Simulation summary

Task: estimate the r2SCAN+rVV10 result for a lithium atom occupying an antimony lattice site (LiSb) in stibnite Sb2S3 (on the 4c site with 6 S neighbours at a mean 2.84 Å).
Answer: net atomic charge of Li from Bader analysis, defect charge state 0 0.91 e and net atomic charge of Li from Bader analysis, defect charge state -2 0.90 e

Q: What does r2SCAN+rVV10 give for a top Li atom (originally bonded to 5 F) carrying 1 tfac (the surface has 1 F fewer; tfac = trifluoroacetylacetonate) on LiF (100) (1.18 nm² cell)?
A: The Bader charge of the Li atom is 0.92 e, the Q_Bader(ligands, total) is -0.93 e, the outward movement of the Li atom is 0.08 angstrom, the d_min(Li–surface) is 1.92 angstrom and the number of bonds anchoring the lithium atom to the surface that remain is 4.

Task: estimate the r2SCAN result for an interstitial lithium atom (Li_i) in tausonite (SrTiO3).
Answer: net atomic charge of Li from Bader analysis, defect charge state +1 0.87 e